First-principles data

Within r²SCAN+SOC, WRh<sub>5</sub> intermetallic in No. 189 is found to have a formation energy of -0.18 eV per atom.

Within MACE-MPA-0 (machine-learned potential), cadmium orthosilicate in No. 122 is found to have a formation energy of -1.96 eV per atom.